Calculated properties

Calculations on wolframite-type NiMoO4 with r²SCAN+U with independent particles and r²SCAN+U's gap, at long wavelengths yield a long-wave birefringence by independent particles of 0.214 and a long-wave refractive index by independent particles of 2.60.

With r²SCAN+U with independent particles and r²SCAN+U's gap, at long wavelengths, we obtain for inverse trirutile Cr2WO6 (space group P42/mnm, No. 136) a long-wave birefringence by independent particles of 0.126 and a long-wave refractive index by independent particles of 2.56.

Calculations on TeO3 (space group R-3c, No. 167) with r²SCAN with independent particles and HSE06's gap, at long wavelengths yield a long-wave birefringence by independent particles of 0.032 and a long-wave refractive index by independent particles of 2.16.

With r²SCAN with independent particles and HSE06's gap, at long wavelengths, we obtain for Sr3GeO5 (space group I4cm, No. 108) a long-wave birefringence by independent particles of 0.017 and a long-wave refractive index by independent particles of 1.81.

With r²SCAN with independent particles and HSE06's gap, at long wavelengths, we obtain for PbTi2O6 (space group C2/m, No. 12) a long-wave birefringence by independent particles of 0.126 and a long-wave refractive index by independent particles of 2.36.

Calculations on rutile SnO2 with r²SCAN with independent particles and HSE06's gap, at long wavelengths yield a long-wave birefringence by independent particles of 0.079 and a long-wave refractive index by independent particles of 1.94. In the lab, SnO2 (P42/mnm) shows a size of the birefringence of 0.096 (cassiterite (tetragonal)) and a refractive index of 2.09 (at 589 nm).

Calculations on Sr3Sc2Ge3O12 garnet with r²SCAN with independent particles and HSE06's gap, at long wavelengths yield a long-wave birefringence by independent particles of 0.000 and a long-wave refractive index by independent particles of 1.82.

With r²SCAN with independent particles and HSE06's gap, at long wavelengths, we obtain for Cu2MgSiTe3S (space group Cm) a long-wave birefringence by independent particles of 0.153 and a long-wave refractive index by independent particles of 2.83.

With r²SCAN with independent particles and HSE06's gap, at long wavelengths, we obtain for chalcopyrite-type ZnGeP2 a long-wave birefringence by independent particles of 0.019 and a long-wave refractive index by independent particles of 3.15. When ZnGeP2 (I-42d) is measured, the size of the birefringence is 0.0397 (long-wavelength infrared) and the refractive index is 3.14 (at 2300 nm).

Calculations on CuHgInTe3 (space group C2221, No. 20) with r²SCAN with independent particles and HSE06's gap, at long wavelengths yield a long-wave birefringence by independent particles of 0.055 and a long-wave refractive index by independent particles of 3.25.

Calculations on InS (space group P63/mmc, No. 194) with r²SCAN+rVV10 with independent particles and HSE06's gap, at long wavelengths yield a long-wave birefringence by independent particles of 0.128 and a long-wave refractive index by independent particles of 2.55.

With r²SCAN+rVV10 with independent particles and HSE06's gap, at long wavelengths, we obtain for CuMnInSe3 (space group Cm, No. 8) a long-wave birefringence by independent particles of 0.084 and a long-wave refractive index by independent particles of 2.76.